First-principles data

Formula	Symmetry	Case	Theory	Remark	Substitution energy [eV]
KAuBr6	P-1	Sr substituting for K, 1 in 4	PET-MAD-S 1.6 (machine-learned potential)	-	-2.6
Mg3NbIr4	P4/mmm	Pb substituting for Mg (site 3 of 3), 1 in 12	DFT (PBEsol)	-	1.4
AlNiRuTi	F4̄3m	Mn substitutional on Ni (Mn_Ni), 1 in 8	r2SCAN meta-GGA	-	0.1
Tl₂CaO₄	Cmcm	In substitutional on Tl (In_Tl), 1 in 12	SevenNet-l3i5 (machine-learned potential)	-	-2.3
germanium disulfide (GeS₂)	P4₂/nmc	Sn substitutional on S (Sn_S), 1 in 16	r²SCAN+D3(BJ)	-	1.4
Ga₂InAs₃	Pmm2	Al substitutional on Ga (Al_Ga) (site 2 of 3), 1 in 8	rSCAN	doubtful: it includes the strain energy of another functional's geometry	-0.4
hafnium triselenide (HfSe₃)	P2₁/m	Cd substitutional on Se (Cd_Se) (site 2 of 3), 1 in 24	PET-MAD-S 1.6+D3(BJ) (machine-learned potential)	-	0.2
1T-titanium disulfide	P3̄m1	Li substitutional on Ti (Li_Ti), 1 in 9	r²SCAN+rVV10	-	4.8